Computed values

Formula & Symmetry & System & Functional & Remark & Result \\
\hline
Hf₃TiPt₆ & Amm2 & (001) in-plane biaxial strain of -0.5% & mBEEF & - & electronic DOS in a window of about ±0.2 eV centered on the Fermi energy 0.483 states/eV per atom \\
tetragonal BiFeO₃ & - & under uniaxial strain of +3% in the [100] direction & DSH & doubtful: the step to a band edge, which was taken from another method's bands, may not hold here & calculated Eg 3.35 eV \\
GaAlP₂ & P3m1 & (0001) in-plane biaxial strain of -2% & PBEsol & without LO-TO splitting & highest-frequency Γ mode without LO–TO splitting 453 cm⁻¹ \\
BaCaSn2O6 & P4/mmm & - & rigid-ion Morse (force field) & - & volume per atom 13.5 A^3/atom \\